Simulation summary

compound  case  functional  remark  transition-state energy (relative to the separated reactants) [eV]  activation barrier (from the adsorbed state) [eV]  shift of the transition-state energy by the inhibitor (inhibited less uninhibited surface, each at its best site) [eV]
amorphous SiO2 with 4.1 OH/nm²  reaction O-H* + Ru(EtCp)(dmpd) → O-Ru(EtCp)* + Hdmpd (Ru(EtCp)(dmpd) = (2,4-dimethylpentadienyl)(ethylcyclopentadienyl)ruthenium) at a full inhibitor layer of butylphosphonic acid (bound by BuPO3H2 + OH* → PC4H10O3* + H2O; 3.4 per nm²), 1.45 nm² cell  optB88-vdW//r2SCAN+rVV10  not checked against measurements; from a constrained structure, not a true saddle; one patch of a glass that a learned potential made; the slab has a lower form  2.34  3.52  3.17